First-principles data

We ran DFT (r2SCAN) on cation-codoped polar orthorhombic ZrO2 containing Ge (6.25% of cation sites) and Sn (6.25% of cation sites) (stress-free, one quasi-random Zr28Ge2Sn2O64 cell) (remark: the polar phase is strongly distorted) and found that its mean static permittivity (at fixed strain) is 30.8, its static permittivity along the long axis a (at fixed strain) is 19.8, its static permittivity along b (at fixed strain) is 31.8 and its static permittivity along the polar axis c (at fixed strain) is 40.8. When t-phase Hf0.5Zr0.5O2 (space group P42/nmc) with 6.25 cation% Al and 6.25 cation% Ta (clamped to the polar phase's (001) plane at 0% biaxial strain, in its own lowest orientation, one quasi-random Hf14Zr14Al2Ta2O64 cell) is calculated with r2SCAN+rVV10 (remark: this method missed its lab check; the tetragonal cell is distorted, and is tetragonal only on average), the mean static permittivity (at fixed strain) is 34.6, the static permittivity normal to the film (at fixed strain, with its fourfold axis in the film's plane) is 42.2, the lowest principal static permittivity (at fixed strain) is 18.8, the middle principal static permittivity (at fixed strain) is 38.4 and the highest principal static permittivity (at fixed strain) is 46.5.